[ωB97X-D3(BJ)] Rh(CH2CHCH2)3 + PH3 → Rh(CH2CHCH2)2(PH2) + CH3CHCH2 protolysis transition state in the gas phase, along the singlet reaction coordinate: Rh-C distance (breaking bond) = 2.29 Å, Rh-C Mayer bond order (breaking bond) = 0.68, H-P distance (breaking bond) = 1.71 Å, H-P Mayer bond order (breaking bond) = 0.48, Rh-P distance (forming bond) = 2.27 Å, Rh-P Mayer bond order (forming bond) = 0.84